Within r2SCAN, MgRh3V2 in P4/mmm, #123 is found to have an a of 2.842 Å, a lattice constant c of 10.38 Å, a crystal density of 8.611 g cm⁻³, an average distance from each atom to its closest neighbor of 2.596 Å and a minimum nearest-neighbour distance of 2.539 Å.
Within HSE06, AlCsF4H4O2 in C2/c, #15 is found to have an a of 11.54 Å, a unit-cell edge length b of 6.722 Å and a lattice constant c of 8.909 Å.